According to PBEsol, HfCuPb (Pnma) (+1% biaxial strain in the (100) plane) has a density of states within about 0.4 eV of the Fermi level of 0.532 states/eV per atom, an energy relative to the unstrained cell of 1.814 meV/atom and a mean in-plane stress, positive in tension of 1.539 GPa.
At the PBEsol+SOC level, uranium dibismuthide (UBi2) (Pnma) shows a density of states within about 0.4 eV of the Fermi level of 1.936 states/eV per atom, a largest spin moment on one atom of 1.758 μB and a largest orbital moment on one atom, in size of 2.744 μB. In experiments on UBi2 (P4/nmm), the ordered moment is 2.1 μB (for U, 80 K).